Calculated properties

gallium phosphide in F4̄3m, O_P at the P core of the 30° Shockley partial dislocation, Burgers vector 1/6⟨112⟩, line along ⟨110⟩, glide plane (111), core structure: glide set, with its core atoms paired along the line, one defect per 15.4 Å of line | r2SCAN meta-GGA | distance from O to its nearest atom (in the bulk, charge +1) 2.02 Å | Löwdin charge of O (in the bulk, charge +1) -0.67 e
complex of Al(C₂H₅)₃ with atomic oxygen that precedes the gas-phase abstraction yielding Al(C₂H₄)(C₂H₅)₂ and OH, triplet | PBE0-D3(BJ)//ωB97X-D3(BJ) (remark: not checked against measurements) | enthalpy at 298 K relative to the separated reactants -204.1 kJ/mol
reaction NH₃* + I* → NH₂* + HI* on Al/Cu-terminated η2-CuAl(001) (axes b < c < a) | rev-vdW-DF2 (remark: this method missed its lab check; a lower minimum lies just before the saddle) | activation barrier from the separately adsorbed reactants 2.00 eV
α-alumina, Ta(Al) center, charge +1, spin 1/2, about C1 symmetry, nucleus: Al with 6 O at 1.82 to 2.01 Å, 2.87 Å from the atom with the most spin | DD-PBE0 on HSE06 geometries | quadrupole coupling eQVzz/h of ²⁷Al -2.68 MHz | net spin on the atom (in its Voronoi cell) 0.005 electrons
bare Cu(111) surface, reaction CCTBA → CO* + C11H10Co2O5* (dissociative adsorption), 0.88 nm² cell | r2SCAN+rVV10 | zero-point correction to the activation barrier (from the adsorbed state) -0.02 eV | zero-point correction to the transition-state energy (relative to the separated reactants) -0.09 eV | zero-point correction to the reaction energy (from the separated reactants to the product) -0.07 eV
HZO in Pc, W(Hf)-Va(Hf) pair, polar orthorhombic phase, Hf and Zr in alternate (001) planes, charge -3, spin 1/2, about C1 symmetry, nucleus: Zr with 7 O at 2.04 to 2.27 Å, 3.49 Å from the atom with the most spin | PBEsol on HSE06 geometries (remark: hardly checked against measurements for such a metal; the isotropic part lacks core polarization) | axial ⁹¹Zr hyperfine coupling b (A∥ = a + 2b) 0.30 MHz
IrAl in Pm-3m, randomly placed Ti atoms on Al sites, 2.8 per 100 lattice sites, or 6% of the Al sites | r2SCAN on PBEsol geometries | density of states at the Fermi level 0.25 states/(eV atom)
unsupported 2-cation-layer (010) slab cleaved from ferroelectric o-HfO₂ (Pca21), polar axis c, in-plane lattice relaxed, with areas as cut, bare | r2SCAN+rVV10 (remark: not checked against measurements; the film left that phase as it relaxed, and what it became depends on the search; the k-mesh can miss a band edge) | ionisation energy (mean of both faces) 8.76 eV | electron affinity (mean of both faces) 3.15 eV | calculated band gap (counting any surface states) 5.61 eV
amorphous In-Ga-Zn oxide (In:Ga:Zn = 3:1:1), O atom (neighbours Ga at 1.90 Å (which has 4 O), Zn at 2.01 Å (4 O), In at 2.17 Å (5 O), In at 2.28 Å (6 O)), defect-free, quenched sample 6 | LAK ΔSCF on r2SCAN geometries (remark: not checked against measurements; a learned potential made the glass) | core-level O 1s binding-energy shift (relative to its element's mean in the defect-free film) 0.45 eV
the fourth transition state in the aqueous cleavage of the Si-Si bond of SiF3-SiH2SiH3 (a cluster model of silicon) by F⁻, 3 further explicit waters, etchant at 1 mol/L, associative path; at this point: 2 H transfers | ωB97M-V/SMD//B3LYP-D4 | intrinsic atomic orbital charge on the central Si 2.08 e | intrinsic atomic orbital charge on the leaving Si -0.33 e
bixbyite-structure In₂O₃(111) fluorinated to 3.4 F per nm², ligand transfer F* + BCl3 → Cl* + BFCl2, which hands Cl to a top In atom (originally bonded to 3 O and 3 F), 1.78 nm² cell | ωB97M-V//r2SCAN+rVV10 (remark: not checked against measurements) | energy of the most strongly bound state found (relative to the separated reactants) -3.11 eV | reaction energy (from the most strongly bound state found to the separated products) 2.07 eV
β-Si₃N₄(0001) slab terminated by 6.0 NH₂ and 6.0 NH per square nanometer of surface, C atom (in C4H12N2Si; bonded to 2 H and N) of the adsorbed product of the step N-SiH(NMe2)2* + H → N-SiH(NMe2)(NMeCH2)* + H2 (earlier: SiH(NMe2)3 binds at N-H and loses NMe2 as HNMe2), coverage 0.67 per nm² | PBEsol ΔSCF on r2SCAN+rVV10 geometries (remark: not checked against measurements; the product may have lower forms; less sure, as electrons probably drifted into a level that the hole pulls down; about the mean of a spin-split line) | core-level C 1s binding-energy shift (relative to C bonded to 3 H and N in gaseous SiH(NMe2)3) -2.45 eV
H interstitial near the interface of SiO₂ on the (0001) and (000-1) faces of 4H-SiC, model 3, 2.3 Å into the 4H-SiC from interface 2, the C face, (000-1), of 4H-SiC against SiO2, bonded to 1 C at charge +1, bonded to 3 Si at charge -1 | HISS (remark: one site in one model; shallow levels aren't counted; its depth differs with its charge) | stable charge with the Fermi level at the VBM of 4H-SiC 1 e | stable charge with the Fermi level at the CBM of 4H-SiC -1 e
CHCC adsorbed on Rh(100) | optB88-vdW//rev-vdW-DF2 (remark: the same calculation in rev-vdW-DF2 missed its lab check) | formation energy (against CH4(g) and H2(g)) 3.95 eV
HfSiO4 in I41/amd, P on Si's site next to Ti on Hf's site, charge -2, spin 1/2, about C1 symmetry | HSE06 hybrid DFT | net spin on all the Hf atoms 0.01 electrons | net spin on all the O atoms 0.07 electrons | net spin on all the P atoms 0.00 electrons | net spin on all the Si atoms 0.00 electrons | net spin on all the Ti atoms 0.92 electrons
Ir(111), with a quarter layer of O in fcc hollows (2×2), after adsorbing 3.9 F per nm², 1.02 nm² cell | r2SCAN+rVV10 (remark: from a provisional projection) | mean ICOHP of the intact back bonds to Ir before the modification (surface Ir bonded to 1 F of the added atoms) -1.48 eV | mean ICOHP of the intact back bonds to Ir after the modification (surface Ir bonded to 1 F of the added atoms) -1.45 eV
bare NiSi(010), in the setting Pnma, whose b is the shortest axis, C atom (bonded to 3 H and N; one of 3 alike) of intact adsorbed NMe3, coverage 0.89 per nm² | r2SCAN ΔSCF on r2SCAN+rVV10 geometries (remark: not checked against measurements; the thin slab distorts; the surface is metastable, as it has a lower form) | core-level C 1s binding-energy shift (relative to C bonded to 3 H and N in gaseous NMe3, after adding the adsorbate-free surface's work function) -0.25 eV | initial-state part of the C 1s shift (relative to C bonded to 3 H and N in gaseous NMe3, after adding the adsorbate-free surface's work function) 1.97 eV | final-state (screening) part of the C 1s shift (relative to C bonded to 3 H and N in gaseous NMe3, after adding the adsorbate-free surface's work function) -2.22 eV
carbon interstitial near the heterointerface of an amorphous Al₂O₃ film on amorphous InGaZn₄O₇, 1.8 Å into the amorphous InGaZn4O7 from interface 1, bonded to 3 O at charge +4, bonded to 1 O + 2 Zn at charge 0 | HSE06 hybrid DFT (remark: one site in one model; not converged with the cell's size; its depth differs with its charge; this method missed its lab check) | effective correlation energy U (charge +3) -1.55 eV | effective correlation energy U (charge +2) 2.35 eV
SrO in Fm-3m, (211) surface, 15.8 Å slab, with a stepped cut in a cell of 7.30 × 8.94 Å, for the O atom 1.11 Å below the outermost atom | r2SCAN meta-GGA (remark: may depend on the slab's thickness) | Bader charge -1.50 e | shortest O-Sr distance 2.256 Å
amorphous 2:3:1 indium-gallium-zinc oxide, Ga atom (with a share of the trapped electrons; neighbours O at 1.88, 1.90 and 1.91 Å; nearest metal Ga at 2.38 Å; 2.33 Å from the defect) at interstitial H (charge -1; as a hydroxyl; nearest metals Ga at 2.1 Å, Ga at 2.3 Å, In at 2.4 Å, Zn at 2.7 Å and Zn at 3.2 Å) | r2SCAN meta-GGA (remark: a learned potential made the glass; the structure isn't a minimum in HSE06; metals trap two of the electrons, and in HSE06 such forms are almost never as stable as charge +1) | gain of s electrons in the atom's sphere (relative to the same atom without the defect) 0.12
bare NiAl(110), surface Ni atom (bonded to 6 Al and 4 Ni, and to Nb of the adsorbate; 0.2 Å below the adsorbate-free surface's top heavy atom) beside intact adsorbed NbCl5, coverage 1.08 per nm² | r2SCAN+rVV10 | shortest bond length Ni-Al 2.41 Å | longest bond length Ni-Al 2.51 Å | shortest bond length Ni-Ni 2.76 Å | longest bond length Ni-Ni 2.91 Å | bond length Ni-Nb (to the adsorbate) 2.47 Å
ZnMgSe₂ in P4̄m2, Ag(Mg) center, an ordered alloy | DD-RSH-CAM | distance from the Ag atom to its nearest neighbour, Se (charge +2) 2.46 Å | displacement of the Ag atom from the lattice site (charge +2) 0.84 Å | distance from the Ag atom to its nearest neighbour, Se (charge +1) 2.58 Å | displacement of the Ag atom from the lattice site (charge +1) 0.01 Å | distance from the Ag atom to its nearest neighbour, Se (charge 0) 2.59 Å | displacement of the Ag atom from the lattice site (charge 0) 0.02 Å
diamond (carbon), S(C) center, net spin 0 μB at charge +2 and 1 μB at charge +1 | HSE06 hybrid DFT (remark: such values missed their lab check) | emission width at 0 K (electron capture at charge +2) 0.34 eV | emission width at 0 K (hole capture at charge +1) 0.46 eV
Be-substituted Si₃Ge (P-4m2, 2.08% of Si atoms replaced, dopant density 7.5×10²⁰ cm⁻³), ordered alloy, periodic array of neutral dopants, site beside 2 Si and 2 Ge, at the undoped r2SCAN lattice, site symmetry mm2, no spin-orbit coupling | LAK on r2SCAN geometries (remark: the same calculation in HSE06 missed its lab check; another form is close in energy, and other methods may prefer it) | optical effective mass along c (undoped host with as many holes in rigid bands) 0.390 m_e | optical effective mass perpendicular to c (undoped host with as many holes in rigid bands) 0.388 m_e